Computed values

DFT (r2SCAN) run on monoclinic ZrO2 (P2_1/c, No. 14), Cd substitutional on Zr, spin-polarized, total moment 1 μB at charge state -1 and 0 μB at charge state -2 (remark: one charge is never the lowest (negative U); the host also self-traps holes; such energies were too low in their lab check) finished: vertical photoionization energy (hole release from charge -1) = 1.37 eV
hybrid DFT (HSE06) run on wurtzite ZnO (P63mc), Mg on Zn's site next to a vacancy of O, net spin 0 μB at charge +2 and 1 μB at charge +1 (remark: one charge is never the lowest (negative U); the pair isn't bound at some charges; such energies were too low in their lab check) finished: vertical photoionization energy (electron release from charge +1) = 1.84 eV, vertical emission energy if radiative (hole capture at charge +1) = 0.71 eV
HISS run on bixbyite In2O3 (Ia-3, No. 206), pair made of a N substitutional on O and the H interstitial, spin-polarized, total moment 1 μB at charge state +3 and 0 μB at charge state +2, not the lowest-energy structure but a metastable one at charge state +2 (remark: it has rearranged away from the named sites; one charge is never the lowest (negative U); the pair isn't bound at some charges; such values missed their lab check) finished: vertical photoionization energy (electron release from charge +2) = 3.10 eV
DD-r²SCAN run on corundum (Al2O3), Pt interstitial, spin-polarized, total moment 0 μB at charge state 0 and 1 μB at charge state -1, not the lowest-energy structure but a metastable one at charge state 0 (remark: one charge is never the lowest (negative U); such values missed their lab check) finished: vertical photoionization energy (electron release from charge -1) = 4.13 eV, vertical emission energy if radiative (hole capture at charge -1) = 6.02 eV
DFT (r2SCAN) run on wurtzite GaN (P6_3mc, No. 186), pair made of an O substitutional on N and a vacant N site, spin-polarized, total moment 1 μB at charge state +1 and 0 μB at charge state 0 (remark: such energies were too low in their lab check) finished: vertical photoionization energy (electron release from charge 0) = 1.12 eV, vertical emission energy if radiative (hole capture at charge 0) = 1.25 eV